Calculated properties

crystal, space group, case, functional, result, measured
trigonal MoTi2HfN4, No. 156, at 4.5 GPa, revTPSS, density of states within about 0.2 eV of the Fermi energy 0.557 states/eV per atom, -
tetragonal HgNi2Si, No. 123, at 8 GPa, DFT-PBE, lowest optical phonon frequency at Γ (imaginary shown as negative) 76.53 cm-1, -
rhombohedral Sn2Au3Co3, No. 160, -, WC, magnetic moment 0.5 μB/atom, -
orthorhombic SnGe2SiO8, No. 71, -, MACE-MPA-0 (machine-learned potential), shear modulus (VRH average) 127.6 GPa; E_Hill 318.6 GPa; highest zone-center phonon frequency of the computed cell 818.8 cm-1; relative energy vs. Cmmm ordering 12.68 meV atom⁻¹, -
trigonal MoTaS2Se2, No. 156, +1.5% shear strain between [1-100] and [11-20], rev-vdW-DF2, density of states within about 0.2 eV of the Fermi energy 0.433 states/eV per atom; strain energy Es 0.943 meV atom⁻¹; shear stress component 0.974 GPa, -
La2YLuO6, Pm, +1.6% biaxial strain in the (100) plane, DFT-PBE, average volume per atom 15 A^3/atom, -
tetragonal HgCd2Se3, No. 119, -, DFT-PBE, average volume per atom 30 A^3/atom, -
trigonal Ga6P5As, No. 156, -1% biaxial strain in the (0001) plane, PBE+D3, calculated minimum vertical band gap 1.147 eV, -
AuNaTe4, P2/c, at 8 GPa, DFT-r2SCAN, average volume per atom 26 A^3/atom, -
monoclinic Fe4ZrBaP4, No. 12, "+1.6% biaxial strain in the (100) plane, other dimensions held", DFT-PBE, calculated electronic band gap 0.0 eV, -
CuSe, P63mc, -, DFT-PBE, density of states within about 0.2 eV of the Fermi energy 0.805 states/eV per atom; Fermi velocity averaged over the Fermi surface 4.462 10⁵ m/s; energy relative to the P63/mmc phase 15.83 meV atom⁻¹, -
ε-FeSi, -, -4.5% uniaxial strain along [111], DFT-r2SCAN, lowest optical phonon frequency at Γ (imaginary shown as negative) 234.1 cm-1, -
4H-ZnS, No. 186, -2.25% biaxial strain in the (0001) plane, DFT-HSE06, calculated electronic band gap 3.2 eV, "unstrained ZnS (4H, P63mc): band gap = 3.85 eV"
trigonal Ga3P2As, No. 156, -, MACE-MPA-0 (machine-learned potential), average volume per atom 22 A^3/atom, -
hexagonal Ag2Ba2CSe, No. 187, at 1 GPa, DFT-PBEsol, volume change -1.951 %, -
CuAu-type GaInAs2, -, -, PET-OMAD-S (machine-learned potential), elastic constant C44 37.69 GPa; Poisson's ratio (Hill) 0.286; HV (empirical estimate) 4.354 GPa; longitudinal wave velocity of the polycrystalline aggregate 4.196 km s⁻¹; aggregate shear-wave velocity VS 2.298 km s⁻¹; Debye temperature derived from elastic moduli 259.4 K, -